r2SCAN+rVV10 gives a free-standing (101) film of 8 cation layers cut from tetragonal (P42/nmc) ZrO2 (indexed on a 3.6 × 3.6 × 5.2 Å cell, with 4 H2O taken up on each face per 45 Å² cell) (remark: not checked against measurements) an effective coordination number in cation layer 1 (counted from the surface, mean of both faces) of 6.1, an effective coordination number in cation layer 2 (counted from the surface, mean of both faces) of 6.5, an effective coordination number in cation layer 3 (counted from the surface, mean of both faces) of 6.6 and an effective coordination number in cation layer 4 (counted from the surface, mean of both faces) of 6.6.